crystal & space group & method & filled d-band upper edge position [eV] \\
\hline
BaPd$_{2}$SnAs & I4/mmm & r²SCAN & -1.52 \\
PtSn$_{4}$ & Ccce & r²SCAN & -2.40 \\
B2 CuBe & - & r2SCAN+rVV10 & -2.69 \\